Computed values

| Crystal | Symmetry | System | experiment | Functional | Remark | EA [eV] |
|---|---|---|---|---|---|---|
| GaPSZn(11-20) | #160 | 3.8 Å thick layer | - | DFT-PBEsol | - | 3.39 |
| AlAs3In4P2(100) | #119 | 8.4 Å thick layer | - | PBEsol0 | - | 3.47 |
| AsN (arsenic nitride) | - | isolated sheet | - | DFT-PBE | - | 3.19 |
| ZnSiO3 | C2/m | (100) surface, 5.9 Å film | - | HSE06@PBE | - | 3.83 |
| orthorhombic CsPbBr3 | Pnma | (010) surface, 4.5 Å film | - | DFT-HSE06 | - | 2.30 |
| Ag2BaSe4Sn(001) | #23 | 12.9 Å thick layer | - | DFT-PBE | - | 4.21 |
| Sb2STe2 | R3m | sheet, 2 layers | - | HSE03 | doubtful | 3.87 |
| Hf2S3Se | - | neutral point defect Vac_Hf (next to 5 S and 1 Se) in a sheet, simulation box of 36 atoms | - | DFT (LDA) | - | 5.24 |
| CsF6GeRb(110) | #216 | 9.5 Å thick layer | - | DFT-PBE | - | 2.33 |
| SnO2 (tin dioxide) | #186 | isolated sheet, 5-layer stack | SnO2 (P42/mnm): electron affinity = 4.9 eV | rev-vdW-DF2 | doubtful | 6.93 |
| Pt4SSe7 | - | V substituting for Pt (site 1 of 3) in a sheet, 1 in 8 | - | DFT-PBEsol | doubtful | 4.59 |
| AlInO3(100) | #12 | 18.9 Å thick layer | - | WC | - | 4.28 |
| SnSi5 | P3m1 | (11-20) surface, 6.0 Å film, hydrogen-capped | - | DFT-PBEsol | - | 3.42 |
| GaInNSb(11-20) | #160 | 3.9 Å thick layer | - | DFT-PBEsol | - | 3.65 |
| Ge3Si2Sn(100) | #119 | hydrogen-terminated film, 8.1 Å thick | - | PBE0@PBE | - | 2.90 |
| beta-Si3N4 | P63/m | (0001) surface, 4.4 Å film | Si3N4 (amorphous): electron affinity = 2.1 eV | DFT-PBE | - | 4.41 |
| AsIn3PSb(010) | #8 | 6.5 Å thick layer | - | DFT-r2SCAN | - | 4.42 |
| B1 lutetium nitride(001) | - | 9.4 Å thick layer | - | DFT-PBE | - | 2.96 |
| BrPZn2 | #160 | isolated sheet, 4-layer stack | - | DFT-r2SCAN | doubtful | 3.84 |
| HfSe2 (hafnium diselenide) | #194 | isolated sheet, 3-layer stack | - | DFT-PBE | - | 5.62 |
| AlKTe2(101) | #140 | 8.0 Å thick layer | - | HSE06@PBE | - | 2.44 |
| antifluorite magnesium stannide(111) | #225 | 11.8 Å thick layer | - | revPBE | - | 3.26 |
| HgMgS3Zn(11-20) | #156 | 7.9 Å thick layer | - | revPBE | - | 4.02 |
| InI (indium(I) iodide) | - | (010) surface slab, about 12 Å thick, with potassium in place of the outermost indium | - | DFT-PBEsol | - | 2.15 |